| compound | symmetry | theory | ΔH_f [eV/atom] |
|---|---|---|---|
| monoclinic LiBaVO4 | Cc | r2SCAN meta-GGA | -2.9 |
| Ti5Rh4Cd7 | P4/mmm | r2SCAN meta-GGA | -0.4 |
| tetragonal Zn4AsTe2Br | I-4 | r2SCAN+rVV10 | -0.5 |
| NaLi4I5 | Cmc21 | r2SCAN+rVV10 | -1.4 |
| trigonal CaMgCdBr6 | P312 | r2SCAN+rVV10 | -1.7 |
| orthorhombic In2SbO5 | Cmcm | r2SCAN meta-GGA | -1.6 |
| cubic BaTaO3 | Pm-3m | DFT (PBEsol) | -3.0 |
| trigonal HgAsO3 | P-31m | HSE06+D3 | -1.0 |